DFT results

According to DD-r2SCAN + one-dimensional multiphonon theory with HSE06 coupling, Sn on Zn's site next to interstitial H in wurtzite ZnO [P63mc] (net spin 1 μB at charge +2 and 0 μB at charge +1) (remark: one charge is never the lowest (negative U); the pair isn't bound at some charges; such values missed their lab check badly, and real capture can be far faster) has a direct multiphonon capture cross-section at 300 K (hole capture at charge +1) of 6.9e-19 cm².